First-principles data

Within r2SCAN meta-GGA, ZnPtTeO6 (space group P42nm) is found to have an elastic tensor component C11 of 244 GPa, an elastic tensor component C12 of 201 GPa, an elastic tensor component C13 of 142 GPa, an elastic tensor component C33 of 447 GPa, an elastic tensor component C44 of 93.0 GPa and an elastic tensor component C66 of 185 GPa.